formula  case  functional  remark  result
gas-phase reaction SiH2(NMe2)2 → Si(NMe2)2 + H2  -  r²SCAN-D4//PBE0-D3(BJ)  the same calculation in ωB97M-V missed its lab check  enthalpy of activation at 298 K (one step) 285.7 kJ mol⁻¹
the gas-phase ligand exchange TiF4 + SiH2Cl2 → TiClF3 + SiH2ClF  -  PW6B95-D3(BJ)//ωB97X-D3(BJ)  not checked against measurements  ΔH‡ (298 K, singlet path, vs. separated reactants) 56.8 kJ mol⁻¹
gas-phase ligand-exchange reaction HfCl4 + SiH3N(CH3)2 → Hf(N(CH3)2)Cl3 + SiH3Cl  -  CCSD(T)//ωB97X-D3(BJ)  not checked against measurements; its basis overbinds saddles with such heavy atoms, so the barrier is probably too low  ΔH‡ (298 K, singlet path, vs. separated reactants) 20.6 kJ mol⁻¹
the gas-phase reaction MoO2Br2 + SiF(OH)(OSiH3)2 → MoO(OSiF(OSiH3)2)(OH)Br2  second reactant: a molecular model of a silanol beside a fluoride; surface modeled: silica  r²SCAN-D4//ωB97X-D3(BJ)  not checked against measurements  ΔH‡ (298 K, singlet path, vs. separated reactants) 47.6 kJ mol⁻¹
the gas-phase oxidative addition CuCl + NH3 → CuH(NH2)Cl  -  PBE0-D3(BJ)//ωB97X-D3(BJ)  the same calculation in ωB97M-V missed its lab check on activation energies  enthalpic barrier at 298 K from infinitely separated reactants along the triplet reaction path 241.0 kJ mol⁻¹
gas-phase reaction SiH3OH → SiH2O + H2  -  optB88-vdW//PBE0-D3(BJ)  the same calculation in ωB97M-V missed its lab check on main-group barriers  activation enthalpy at 298 K (one step) 243.8 kJ mol⁻¹
gas-phase reaction Pt(MeCp)(CH3)3 → Pt(MeCp)(CH3) + C2H6  -  RPBE//PBE0-D3(BJ)  the same calculation in ωB97M-V missed its lab check on main-group barriers  activation enthalpy at 298 K (one step) 174.5 kJ mol⁻¹
the gas-phase protolysis SiCl(CH3)3 + CH3OH → Si(CH3)3(OCH3) + HCl  -  PW6B95-D3(BJ)//ωB97X-D3(BJ)  the same calculation in ωB97M-V missed its lab check on activation energies  ΔH‡ (298 K, singlet path, vs. separated reactants) 93.3 kJ mol⁻¹
gas-phase ligand-exchange reaction SiCl(CH3)3 + Si2H6 → SiHCl(CH3)2 + CH3SiH2SiH3  -  ωB97M-V//ωB97X-D3(BJ)  not checked against measurements  ΔH‡ (298 K, singlet path, vs. separated reactants) 277.4 kJ mol⁻¹
vapor-phase abstraction reaction of SiH2I2 with hydrogen atoms producing SiH2I and HI  -  r²SCAN-D4//ωB97X-D3(BJ)  the same calculation in ωB97M-V missed its lab check on activation energies; the saddle lies below the separated products  Δ‡H at 298 K (doublet PES, referenced to separated reactants) -9.7 kJ mol⁻¹
the gas-phase abstraction SiH(CH3)3 + H → Si(CH3)3 + H2  -  CCSD(T)//ωB97X-D3(BJ)  the same calculation in ωB97M-V missed its lab check on activation energies; a lower saddle may exist  Δ‡H at 298 K (doublet PES, referenced to separated reactants) 13.1 kJ mol⁻¹
gas-phase reaction SiCl3(NEtMe) → SiCl3(NHMe) + C2H4  -  ωB97M(2)//PBE0-D3(BJ)  not checked against measurements  enthalpy of activation at 298 K (one step) 307.2 kJ mol⁻¹